DFT results

Compound & Space group & Theory & Total DOS at the Fermi energy calculated with SOC [per eV per atom] \\
\hline
MgTiPdAu & F-43m & r²SCAN & 0.76 \\